Calculated properties

1. SiO2 (amorphous, low density), reaction Si-O + HF → Si-F + H-O of one molecule with one Si-O bond, in the product state after cleavage of one typical Si–O bond (length 1.61 Å, Si–O–Si angle 146°, Si center bound to 4 O, departing O to 2 Si): r2SCAN+rVV10 (remark: the glass is a bond-switching model; the attacked bond doesn't fully break) Si–O distance (attacked atom to leaving atom) 1.95 Å, interatomic distance from the attacked Si center to the F of the reacting molecule 1.65 Å, separation between the incoming molecule's F and the transferred H 3.16 Å, internuclear distance r from the migrating H to the leaving-group O 0.97 Å